* CoSi in P2_13, #198, free-standing (111) nanofilm (thickness 0.51 nm), thickness: 8 atomic layers, surfaces: nonequivalent, top termination: Co, cut 0.71 Å above the next Si layer, temperature: 300 K, current direction: [1-21]: RPBE on rescaled r2SCAN geometries (remark: not checked against measurements; a lower magnetic state may have been missed; functionals differ widely on its moments) ballistic electrical conductance per unit width with a rigid -0.2 eV shift of the Fermi level 1.78 G₀/nm, ballistic electrical conductance per unit width with a rigid -0.1 eV shift of the Fermi level 1.37 G₀/nm, ballistic electrical conductance per unit width with a rigid +0.1 eV shift of the Fermi level 2.99 G₀/nm, ballistic electrical conductance per unit width with a rigid +0.2 eV shift of the Fermi level 2.55 G₀/nm
* W in Im-3m, free-standing 1.79 nm thick (110) film, 8 atomic layers, 300 K, current along [1-1-1]: PBEsol on rescaled r2SCAN geometries (remark: not checked against measurements) ballistic electrical conductance per unit width with a rigid -0.2 eV shift of the Fermi level 23.9 G₀/nm, ballistic electrical conductance per unit width with a rigid -0.1 eV shift of the Fermi level 23.7 G₀/nm, ballistic electrical conductance per unit width with a rigid +0.1 eV shift of the Fermi level 27.0 G₀/nm, ballistic electrical conductance per unit width with a rigid +0.2 eV shift of the Fermi level 28.9 G₀/nm
* Al2Cu in I4/mcm, #140, free-standing (101) nanofilm (thickness 1.87 nm), [010] transport at 300 K, 30 atomic layers, two Al-terminated surfaces with an as-cut outer Al–Cu interlayer distance of 0.34 Å: RPBE on rescaled r2SCAN geometries (remark: not checked against measurements) ballistic electrical conductance per unit width with a rigid -0.2 eV shift of the Fermi level 14.7 G₀/nm, ballistic electrical conductance per unit width with a rigid -0.1 eV shift of the Fermi level 15.4 G₀/nm, ballistic electrical conductance per unit width with a rigid +0.1 eV shift of the Fermi level 13.9 G₀/nm, ballistic electrical conductance per unit width with a rigid +0.2 eV shift of the Fermi level 15.1 G₀/nm
* Ru2Si in Pnma, #62, free-standing (100) nanofilm (thickness 0.44 nm), [010] transport at 300 K, 10 atomic layers, two Ru-terminated surfaces with an as-cut outer Ru–Si interlayer distance of 0.18 Å: DFT-r2SCAN (remark: not checked against measurements; magnetic here, unlike the bulk, perhaps spuriously; functionals differ widely on its moments; a lower magnetic state may have been missed) ballistic electrical conductance per unit width with a rigid -0.2 eV shift of the Fermi level 5.12 G₀/nm, ballistic electrical conductance per unit width with a rigid -0.1 eV shift of the Fermi level 4.47 G₀/nm, ballistic electrical conductance per unit width with a rigid +0.1 eV shift of the Fermi level 4.23 G₀/nm, ballistic electrical conductance per unit width with a rigid +0.2 eV shift of the Fermi level 4.34 G₀/nm
* CoSi2 in Fm-3m, free-standing 0.75 nm thick (110) film, 4 atomic layers, 300 K, current along [001]: PBEsol on rescaled r2SCAN geometries (remark: not checked against measurements) ballistic-limit G/W 6.51 G₀/nm, conductance per unit cross-section in the ballistic limit 0.672 ×10¹⁵ S/m², Sharvin conductance per unit area relative to the bulk value 0.834, ratio of electrical conductivity to that of the bulk for a common constant relaxation time 0.466
* ScAl3 in Pm-3m, #221, free-standing (100) nanofilm (thickness 0.61 nm), conduction along [010] at 300 K, ordered array of 6 chlorine adatoms per nm² on the upper face of 3 atomic layers ending in aluminum on both sides: RPBE on rescaled r2SCAN geometries (remark: not checked against measurements) ballistic electrical conductance per unit width with a rigid -0.2 eV shift of the Fermi level 5.47 G₀/nm, ballistic electrical conductance per unit width with a rigid -0.1 eV shift of the Fermi level 5.34 G₀/nm, ballistic electrical conductance per unit width with a rigid +0.1 eV shift of the Fermi level 4.92 G₀/nm, ballistic electrical conductance per unit width with a rigid +0.2 eV shift of the Fermi level 4.71 G₀/nm
* AlRh in Pm-3m, #221, free-standing (100) nanofilm (thickness 1.94 nm), 13 atomic layers thick, Al-terminated top and bottom, current in the [010] direction at 300 K: RPBE on rescaled r2SCAN geometries (remark: not checked against measurements) ballistic-limit G/W 15.5 G₀/nm, conductance per unit cross-section in the ballistic limit 0.610 ×10¹⁵ S/m², Sharvin conductance per unit area relative to the bulk value 1.27, ratio of electrical conductivity to that of the bulk for a common constant relaxation time 0.982, majority-spin ballistic conductance fraction G_maj/(G_maj + G_min) 60 %
* Ru in P6_3/mmc, #194, free-standing (10-10) nanofilm (thickness 0.47 nm), conduction along [1-210] at 300 K, 4 layers of atoms, each face ending in Ru and cut 0.78 Å above the layer beneath: PBEsol on rescaled r2SCAN geometries (remark: not checked against measurements) ballistic electrical conductance per unit width with a rigid -0.2 eV shift of the Fermi level 9.79 G₀/nm, ballistic electrical conductance per unit width with a rigid -0.1 eV shift of the Fermi level 9.27 G₀/nm, ballistic electrical conductance per unit width with a rigid +0.1 eV shift of the Fermi level 9.07 G₀/nm, ballistic electrical conductance per unit width with a rigid +0.2 eV shift of the Fermi level 7.79 G₀/nm
* Mo in Im-3m, #229, free-standing (111) nanofilm (thickness 0.73 nm), 8-atomic-layer slab, ordered Cl adsorption on the top side at a coverage of 5.8 × 10¹⁴ atoms/cm², conduction along [1-21] at 300 K: DFT-r2SCAN (remark: not checked against measurements) ballistic-limit G/W 5.58 G₀/nm, conductance per unit cross-section in the ballistic limit 0.594 ×10¹⁵ S/m², Sharvin conductance per unit area relative to the bulk value 0.498, ratio of electrical conductivity to that of the bulk for a common constant relaxation time 0.152, G_bal/G_bal,clean along the same crystal direction 0.769
* Cu in Fm-3m, #225, free-standing (111) nanofilm (thickness 1.24 nm), 6-atomic-layer slab, ordered F adsorption on the top side at a coverage of 9 × 10¹⁴ atoms/cm², conduction along [1-21] at 300 K: DFT-r2SCAN (remark: not checked against measurements) ballistic electrical conductance per unit width with a rigid -0.2 eV shift of the Fermi level 14.6 G₀/nm, ballistic electrical conductance per unit width with a rigid -0.1 eV shift of the Fermi level 15.2 G₀/nm, ballistic electrical conductance per unit width with a rigid +0.1 eV shift of the Fermi level 15.4 G₀/nm, ballistic electrical conductance per unit width with a rigid +0.2 eV shift of the Fermi level 15.9 G₀/nm
* MoSi2 in I4/mmm, #139, free-standing (110) nanofilm (thickness 1.81 nm), 8-atomic-layer slab, ordered H adsorption on the top side at a coverage of 5.6 × 10¹⁴ atoms/cm², conduction along [1-10] at 300 K: DFT-r2SCAN (remark: not checked against measurements) ballistic electrical conductance per unit width with a rigid -0.2 eV shift of the Fermi level 7.22 G₀/nm, ballistic electrical conductance per unit width with a rigid -0.1 eV shift of the Fermi level 5.41 G₀/nm, ballistic electrical conductance per unit width with a rigid +0.1 eV shift of the Fermi level 6.74 G₀/nm, ballistic electrical conductance per unit width with a rigid +0.2 eV shift of the Fermi level 7.83 G₀/nm
* TiSi2 in Fddd, free-standing 1.7 nm thick (001) film, with a the shortest axis and c the longest, 8 atomic layers, with 5.1 N atoms/nm² adsorbed in an ordered layer on the top face, 300 K, current along [100]: PBEsol on rescaled r2SCAN geometries (remark: not checked against measurements; functionals differ widely on its moments) ballistic-limit G/W 10.6 G₀/nm, conductance per unit cross-section in the ballistic limit 0.484 ×10¹⁵ S/m², Sharvin conductance per unit area relative to the bulk value 0.719, ratio of electrical conductivity to that of the bulk for a common constant relaxation time 0.468, G_bal/G_bal,clean along the same crystal direction 0.937
* Au in Fm-3m, #225, free-standing (111) nanofilm (thickness 1.19 nm), conduction along [10-1] at 300 K, 5 atomic planes thick: DFT-r2SCAN (remark: not checked against measurements) ballistic electrical conductance per unit width with a rigid -0.2 eV shift of the Fermi level 14.0 G₀/nm, ballistic electrical conductance per unit width with a rigid -0.1 eV shift of the Fermi level 14.2 G₀/nm, ballistic electrical conductance per unit width with a rigid +0.1 eV shift of the Fermi level 14.3 G₀/nm, ballistic electrical conductance per unit width with a rigid +0.2 eV shift of the Fermi level 14.3 G₀/nm
* TaP in I4_1md, #109, free-standing (001) nanofilm (thickness 2.28 nm), Ta-terminated upper face, dissimilar lower face, 16 atomic layers, 300 K, current flow along the in-plane <100> axis of lower conductance: DFT-r2SCAN (remark: not checked against measurements; magnetic here, unlike the bulk, perhaps spuriously; functionals differ widely on its moments) ballistic electrical conductance per unit width with a rigid -0.2 eV shift of the Fermi level 10.0 G₀/nm, ballistic electrical conductance per unit width with a rigid -0.1 eV shift of the Fermi level 8.64 G₀/nm, ballistic electrical conductance per unit width with a rigid +0.1 eV shift of the Fermi level 5.43 G₀/nm, ballistic electrical conductance per unit width with a rigid +0.2 eV shift of the Fermi level 4.60 G₀/nm
* AlNi in Pm-3m, #221, free-standing (100) nanofilm (thickness 0.72 nm), 5 atomic layers thick, Al-terminated top and bottom, current in the [010] direction at 300 K: PBEsol on rescaled r2SCAN geometries (remark: not checked against measurements; a slightly lower magnetic state may exist) ballistic-limit G/W 11.7 G₀/nm, conductance per unit cross-section in the ballistic limit 1.26 ×10¹⁵ S/m², Sharvin conductance per unit area relative to the bulk value 1.27, ratio of electrical conductivity to that of the bulk for a common constant relaxation time 1.14
* CoAl in Pm-3m, free-standing 2.96 nm thick (100) film, 21 atomic layers, both faces Al-terminated, 300 K, current along [010]: r2SCAN on rescaled PBEsol geometries (remark: not checked against measurements; a lower magnetic state may have been missed) ballistic electrical conductance per unit width with a rigid -0.2 eV shift of the Fermi level 17.6 G₀/nm, ballistic electrical conductance per unit width with a rigid -0.1 eV shift of the Fermi level 17.6 G₀/nm, ballistic electrical conductance per unit width with a rigid +0.1 eV shift of the Fermi level 19.1 G₀/nm, ballistic electrical conductance per unit width with a rigid +0.2 eV shift of the Fermi level 24.0 G₀/nm
* WC in P-6m2, free-standing 0.51 nm thick (10-10) film, 4 atomic layers, unlike faces with the top one C-terminated, 300 K, current along [0001]: RPBE on rescaled r2SCAN geometries (remark: not checked against measurements; functionals differ widely on its moments) ballistic electrical conductance per unit width with a rigid -0.2 eV shift of the Fermi level 7.16 G₀/nm, ballistic electrical conductance per unit width with a rigid -0.1 eV shift of the Fermi level 7.70 G₀/nm, ballistic electrical conductance per unit width with a rigid +0.1 eV shift of the Fermi level 7.74 G₀/nm, ballistic electrical conductance per unit width with a rigid +0.2 eV shift of the Fermi level 7.13 G₀/nm
* WSi2 in I4/mmm, #139, free-standing (110) nanofilm (thickness 0.68 nm), conduction along [1-10] at 300 K, 3 atomic planes thick: PBEsol + non-self-consistent spin-orbit coupling on rescaled r2SCAN geometries (remark: not checked against measurements) ballistic electrical conductance per unit width with a rigid -0.2 eV shift of the Fermi level 7.40 G₀/nm, ballistic electrical conductance per unit width with a rigid -0.1 eV shift of the Fermi level 7.58 G₀/nm, ballistic electrical conductance per unit width with a rigid +0.1 eV shift of the Fermi level 4.49 G₀/nm, ballistic electrical conductance per unit width with a rigid +0.2 eV shift of the Fermi level 3.91 G₀/nm
* MoP in P-6m2, #187, free-standing (0001) nanofilm (thickness 1.11 nm), conduction along [1-100] at 300 K, ordered array of 5.5 nitrogen adatoms per nm² on the upper face of 7 atomic layers ending in molybdenum on both sides: PBEsol + non-self-consistent spin-orbit coupling on rescaled r2SCAN geometries (remark: not checked against measurements) ballistic-limit G/W 7.17 G₀/nm, conductance per unit cross-section in the ballistic limit 0.503 ×10¹⁵ S/m², Sharvin conductance per unit area relative to the bulk value 0.812, ratio of electrical conductivity to that of the bulk for a common constant relaxation time 0.350, G_bal/G_bal,clean along the same crystal direction 0.733
* TiN in Fm-3m, free-standing 3.06 nm thick (111) film, 25 atomic layers, both faces Ti-terminated, 300 K, current along [1-21]: PBEsol on rescaled r2SCAN geometries (remark: not checked against measurements) ballistic-limit G/W 27.4 G₀/nm, conductance per unit cross-section in the ballistic limit 0.699 ×10¹⁵ S/m², Sharvin conductance per unit area relative to the bulk value 0.540, ratio of electrical conductivity to that of the bulk for a common constant relaxation time 0.349, majority-spin ballistic conductance fraction G_maj/(G_maj + G_min) 48 %
* Ir in Fm-3m, #225, free-standing (110) nanofilm (thickness 0.27 nm), conduction along [001] at 300 K, 2 atomic planes thick: DFT-r2SCAN (remark: not checked against measurements) ballistic electrical conductance per unit width with a rigid -0.2 eV shift of the Fermi level 4.21 G₀/nm, ballistic electrical conductance per unit width with a rigid -0.1 eV shift of the Fermi level 4.32 G₀/nm, ballistic electrical conductance per unit width with a rigid +0.1 eV shift of the Fermi level 5.00 G₀/nm, ballistic electrical conductance per unit width with a rigid +0.2 eV shift of the Fermi level 5.36 G₀/nm
* NbAs in I41md, free-standing 0.69 nm thick (100) film, 4 atomic layers, with 2.4 H atoms/nm² adsorbed in an ordered layer on the top face, 300 K, current along [001]: PBEsol on rescaled r2SCAN geometries (remark: not checked against measurements; a slightly lower magnetic state may exist) ballistic electrical conductance per unit width with a rigid -0.2 eV shift of the Fermi level 0.951 G₀/nm, ballistic electrical conductance per unit width with a rigid -0.1 eV shift of the Fermi level 1.70 G₀/nm, ballistic electrical conductance per unit width with a rigid +0.1 eV shift of the Fermi level 2.68 G₀/nm, ballistic electrical conductance per unit width with a rigid +0.2 eV shift of the Fermi level 2.09 G₀/nm
* NiSi2 in Fm-3m, #225, free-standing (100) nanofilm (thickness 0.72 nm), 5 atomic layers thick, Si-terminated top and bottom, current in the [011] direction at 300 K: DFT-r2SCAN (remark: not checked against measurements) ballistic-limit G/W 9.07 G₀/nm, conductance per unit cross-section in the ballistic limit 0.980 ×10¹⁵ S/m², Sharvin conductance per unit area relative to the bulk value 1.78, ratio of electrical conductivity to that of the bulk for a common constant relaxation time 2.37
* Ag in Fm-3m, free-standing 2.37 nm thick (111) film, 10 atomic layers, 300 K, current along [10-1]: DFT-r2SCAN (remark: not checked against measurements) ballistic electrical conductance per unit width with a rigid -0.2 eV shift of the Fermi level 26.8 G₀/nm, ballistic electrical conductance per unit width with a rigid -0.1 eV shift of the Fermi level 27.2 G₀/nm, ballistic electrical conductance per unit width with a rigid +0.1 eV shift of the Fermi level 27.7 G₀/nm, ballistic electrical conductance per unit width with a rigid +0.2 eV shift of the Fermi level 28.1 G₀/nm
* TiAl3 in I4/mmm, #139, free-standing (112) nanofilm (thickness 1.14 nm), D022 structure, 5 atomic layers, 300 K, current along [1-10]: RPBE on rescaled r2SCAN geometries (remark: not checked against measurements; functionals differ widely on its moments) ballistic-limit G/W 5.36 G₀/nm, conductance per unit cross-section in the ballistic limit 0.359 ×10¹⁵ S/m², Sharvin conductance per unit area relative to the bulk value 0.749, ratio of electrical conductivity to that of the bulk for a common constant relaxation time 0.432
* AlIr in Pm-3m, #221, free-standing (110) nanofilm (thickness 1.06 nm), 5-atomic-layer slab, ordered N adsorption on the top side at a coverage of 7.9 × 10¹⁴ atoms/cm², conduction along [1-10] at 300 K: PBEsol on rescaled r2SCAN geometries (remark: not checked against measurements) ballistic electrical conductance per unit width with a rigid -0.2 eV shift of the Fermi level 7.38 G₀/nm, ballistic electrical conductance per unit width with a rigid -0.1 eV shift of the Fermi level 6.85 G₀/nm, ballistic electrical conductance per unit width with a rigid +0.1 eV shift of the Fermi level 5.13 G₀/nm, ballistic electrical conductance per unit width with a rigid +0.2 eV shift of the Fermi level 4.75 G₀/nm
* NbSi2 in P6_222, #180, free-standing (10-10) nanofilm (thickness 0.37 nm), 5 atomic planes, both surfaces truncated at the Si plane 0.66 Å above the next Si plane, current in the [1-210] direction at 300 K: RPBE on rescaled r2SCAN geometries (remark: not checked against measurements; very sensitive to the Fermi level) ballistic-limit G/W 3.34 G₀/nm, conductance per unit cross-section in the ballistic limit 0.694 ×10¹⁵ S/m², Sharvin conductance per unit area relative to the bulk value 1.96, ratio of electrical conductivity to that of the bulk for a common constant relaxation time 2.23
* PtAl in P213, free-standing 1.22 nm thick (100) film, 10 atomic layers, both faces Al/Pt-terminated and cut 0.92 Å above the next Al/Pt layer, 300 K, current along the more conductive in-plane <100> axis: PBEsol + non-self-consistent spin-orbit coupling on rescaled r2SCAN geometries (remark: not checked against measurements) ballistic electrical conductance per unit width with a rigid -0.2 eV shift of the Fermi level 4.44 G₀/nm, ballistic electrical conductance per unit width with a rigid -0.1 eV shift of the Fermi level 4.66 G₀/nm, ballistic electrical conductance per unit width with a rigid +0.1 eV shift of the Fermi level 5.02 G₀/nm, ballistic electrical conductance per unit width with a rigid +0.2 eV shift of the Fermi level 5.35 G₀/nm
* NiSi in Pnma, #62, free-standing (100) nanofilm (thickness 1.79 nm), [010] transport at 300 K, 28 atomic layers, two Si-terminated surfaces with an as-cut outer Si–Ni interlayer distance of 0.87 Å: RPBE on rescaled r2SCAN geometries (remark: not checked against measurements) ballistic-limit G/W 12.5 G₀/nm, conductance per unit cross-section in the ballistic limit 0.531 ×10¹⁵ S/m², Sharvin conductance per unit area relative to the bulk value 0.943, ratio of electrical conductivity to that of the bulk for a common constant relaxation time 0.545
* Pd2Si in P-62m, #189, free-standing (0001) nanofilm (thickness 0.9 nm), film of 5 atomic layers at 300 K, two Pd/Si surface layers, each 1.75 Å from the adjacent Pd/Si layer as cleaved, current flow parallel to [11-20]: DFT-r2SCAN (remark: not checked against measurements) ballistic-limit G/W 3.69 G₀/nm, conductance per unit cross-section in the ballistic limit 0.320 ×10¹⁵ S/m², Sharvin conductance per unit area relative to the bulk value 0.894, ratio of electrical conductivity to that of the bulk for a common constant relaxation time 0.860
* Rh in Fm-3m, #225, free-standing (111) nanofilm (thickness 1.1 nm), 5-atomic-layer slab, ordered H adsorption on the top side at a coverage of 8 × 10¹⁴ atoms/cm², conduction along [10-1] at 300 K: RPBE on rescaled r2SCAN geometries (remark: not checked against measurements; functionals differ widely on its moments) ballistic-limit G/W 23.6 G₀/nm, conductance per unit cross-section in the ballistic limit 1.64 ×10¹⁵ S/m², Sharvin conductance per unit area relative to the bulk value 0.727, ratio of electrical conductivity to that of the bulk for a common constant relaxation time 0.538, G_bal/G_bal,clean along the same crystal direction 0.902
* Al in Fm-3m, #225, free-standing (100) nanofilm (thickness 0.8 nm), conduction along [001] at 300 K, 4 atomic planes thick: DFT-r2SCAN (remark: not checked against measurements) ballistic electrical conductance per unit width with a rigid -0.2 eV shift of the Fermi level 16.3 G₀/nm, ballistic electrical conductance per unit width with a rigid -0.1 eV shift of the Fermi level 16.3 G₀/nm, ballistic electrical conductance per unit width with a rigid +0.1 eV shift of the Fermi level 15.7 G₀/nm, ballistic electrical conductance per unit width with a rigid +0.2 eV shift of the Fermi level 15.4 G₀/nm